DFT results

LAK on r²SCAN geometries predicts that the 96 O atoms in a-InGaZnO4 (low density, 4.75 g/cc) (defect-free, quenched sample 8) (remark: such values missed their lab check; a learned potential made the glass) has a mean absolute ¹⁷O quadrupolar coupling constant C_Q over all sites of 4.12 MHz, a magnitude of the ¹⁷O quadrupole coupling constant C_Q averaged over the 74 atoms with 3 metal nearest neighbors of 4.53 MHz and a magnitude of the ¹⁷O quadrupole coupling constant C_Q averaged over the 22 atoms with 4 metal nearest neighbors of 2.72 MHz. HSE06 predicts that C_Si near the interface of SiO2 with the polar (0001) and (000-1) faces of 4H-SiC (3.2 Å into the 4H-SiC from interface 1, the Si face, (0001), of 4H-SiC against SiO2) (remark: one site in one model; one charge is only metastable; this method missed its lab check) has a +1/0 trap level above the valence band edge of 4H-SiC of -0.34 eV and a 0/-1 trap level above the valence band edge of 4H-SiC of 3.40 eV. r²SCAN ΔSCF on r²SCAN+rVV10 geometries gives a Cl atom (bonded to Si, and to Ti of the surface) of intact adsorbed SiMe3Cl on pristine TiN (100) facet (coverage 0.86 per nm²) (remark: its lab check passed, but had no case like this; at best metastable, as a reacted form is lower; the hole is probably overscreened in this small cell) a BE(Cl 2p3/2) relative to the Fermi edge with single-line experimental calibration of 201.45 eV. HSE06 on r²SCAN geometries gives an O atom (bonded to 2 In, 1 Ga and 1 Zn at 1.98 to 2.34 Å) in amorphous oxide with a metal composition of In:Ga:Zn = 5:1:6 (defect-free, quenched sample 3) (remark: such values missed their lab check; a learned potential made the glass; the sign means little, as η is near 1) a ¹⁷O quadrupole coupling constant (C_Q) of 3.10 MHz.